crystal  symmetry  theory  result
Hf6RhTe2  P-62m  r2SCAN meta-GGA  Hf 5d electron count per atom (filled states) 3.2; band center ε_5d − EF of occupied Hf states -2.33 eV; Rh 4d electron count per atom (filled states) 8.2; band center ε_4d − EF of occupied Rh states -3.63 eV; Te 5s electron count per atom (filled states) 1.5; band center ε_5s − EF of occupied Te states -13.62 eV
orthorhombic OsPuB₄  Pbam, no. 55  r2SCAN meta-GGA  Pu 6d electron count per atom (filled states) 2.4; band center ε_6d − EF of occupied Pu states -4.94 eV; Pu 5f electron count per atom (filled states) 5.3; band center ε_5f − EF of occupied Pu states -1.09 eV; Os 5d electron count per atom (filled states) 6.6; band center ε_5d − EF of occupied Os states -3.71 eV
LaPdAuGa2  P4/nmm  r2SCAN meta-GGA  La 5d electron count per atom (filled states) 2.0; band center ε_5d − EF of occupied La states -2.54 eV; La 4f electron count per atom (filled states) 0.2; band center ε_4f − EF of occupied La states -1.90 eV; Pd 4d electron count per atom (filled states) 9.2; band center ε_4d − EF of occupied Pd states -3.34 eV
monoclinic AlYBaS₄  P2₁/m, no. 11  r2SCAN+rVV10  Ba 5p electron count per atom (filled states) 6.0; mean energy of the filled barium 5p states measured from the valence band edge -12.38 eV; Y 4d electron count per atom (filled states) 1.7; Al 3p electron count per atom (filled states) 1.7; S 3p electron count per atom (filled states) 4.9; mean energy of the filled sulfur 3p states measured from the valence band edge -2.11 eV
Gd3InS6  Pnnm  r2SCAN meta-GGA  Gd 5d electron count per atom (filled states) 1.8; Gd 4f electron count per atom (filled states) 7.1; mean energy of the filled gadolinium 4f states measured from the valence band edge -4.53 eV; In 5s electron count per atom (filled states) 0.9; mean energy of the filled indium 5s states measured from the valence band edge -6.13 eV; In 5p electron count per atom (filled states) 1.6
hexagonal Cu₄PdLa  P6̄m2, no. 187  r2SCAN meta-GGA  La 5d electron count per atom (filled states) 2.3; band center ε_5d − EF of occupied La states -2.96 eV; La 4f electron count per atom (filled states) 0.2; band center ε_4f − EF of occupied La states -2.70 eV; Pd 4d electron count per atom (filled states) 9.3; band center ε_4d − EF of occupied Pd states -3.51 eV
rhombohedral CaRa₄Se₅  R3̄m, no. 166  r2SCAN+rVV10  Se 4p electron count per atom (filled states) 5.5; mean energy of the filled selenium 4p states measured from the valence band edge -0.90 eV
monoclinic HgLaO₂Br  P2₁/m, no. 11  r2SCAN meta-GGA  La 5d electron count per atom (filled states) 1.1; mean energy of the filled lanthanum 5d states measured from the valence band edge -2.28 eV; La 4f electron count per atom (filled states) 0.2; mean energy of the filled lanthanum 4f states measured from the valence band edge -1.35 eV; Hg 5d electron count per atom (filled states) 9.7; mean energy of the filled mercury 5d states measured from the valence band edge -5.75 eV